Within MS0, Cu2SiS3 in Imm2 (remark: doubtful: it includes the strain energy of another functional's geometry) is found to have a formation energy of -0.41 eV per atom.
Within hybrid DFT (HSE06), Mn2Ta2O7 in C2/m (remark: not the ground state) is found to have a formation energy of -2.59 eV per atom.
Mg2Zn2SiGeO8 in Cm was studied in LAK (remark: doubtful: it includes the strain energy of another functional's geometry), where its formation energy equals -2.28 eV per atom.
Pd2SeTeS2 in P1 was studied in r²SCAN+rVV10 (remark: doubtful: it includes the strain energy of another functional's geometry), where its formation energy equals -0.30 eV per atom.
NbW in Cmmm was studied in SevenNet-0 (machine-learned potential), where its formation energy equals -0.13 eV per atom.
Ga3NPAs in Imm2 was studied in DFT-PBEsol, where its formation energy equals -0.22 eV per atom.
Within MS-PBEl, Cs2UBr6 in Fm-3m (remark: doubtful: it includes the strain energy of another functional's geometry) is found to have a formation energy of -1.59 eV per atom.
FeBi2HfO6 in P2_1/c was studied in DFT (r2SCAN), where its formation energy equals -1.97 eV per atom.
HfNiAuAl in P-3m1 was studied in r²SCAN+rVV10, where its formation energy equals -0.61 eV per atom.
Pd2NiSb6 in P-31m was studied in DFT-PBEsol, where its formation energy equals -0.25 eV per atom.
SrMgPt2Zn in I-4m2 was studied in rMS-RPBEl (remark: doubtful: it includes the strain energy of another functional's geometry), where its formation energy equals -0.67 eV per atom.
Within r²SCAN+D3(BJ), BaZnO2 in Pna2_1 is found to have a formation energy of -2.21 eV per atom.
Within PET-OMAD-S (machine-learned potential), La5RuSe4 in I4/m is found to have a formation energy of -1.60 eV per atom.
Within PET-OMat-S+D3(BJ) (machine-learned potential), ordered In2S1.5Se1.5 in Pm is found to have a formation energy of -0.55 eV per atom.
ordered Sn0.5Ge0.5Se2 in P2_1/m was studied in BEEF-vdW (remark: doubtful: it includes the strain energy of another functional's geometry), where its formation energy equals -0.17 eV per atom.
Within DFT (r2SCAN), Ca4AuZn in P4/mmm is found to have a formation energy of -0.38 eV per atom.
Ti6Ga2Se in Fm-3m was studied in vdW-DF-cx (remark: doubtful: it includes the strain energy of another functional's geometry), where its formation energy equals -0.33 eV per atom.
Within optPBE-vdW, In5Ga3TeSe7 in Pm is found to have a formation energy of -0.50 eV per atom.
Pd2PtSn2 in Cmc2_1 was studied in DFT (LDA) (remark: doubtful: it includes the strain energy of another functional's geometry), where its formation energy equals -0.44 eV per atom.
Within DFT-PBEsol, Sn2HgBi2 in P4/mbm is found to have a formation energy of 0.06 eV per atom.
Within DFT (r2SCAN), GaSn2Bi in I-42d (remark: doubtful: it includes the strain energy of another functional's geometry) is found to have a formation energy of 0.04 eV per atom.
Within MACE-MPA-0 (machine-learned potential), Nb2CP MAX phase is found to have a formation energy of -0.80 eV per atom.
Within optB86b-vdW, K2BeGeCl6 in R3 (remark: doubtful: it includes the strain energy of another functional's geometry) is found to have a formation energy of -1.64 eV per atom.
SrAuP in Pmmm was studied in DFT (r2SCAN), where its formation energy equals -0.94 eV per atom.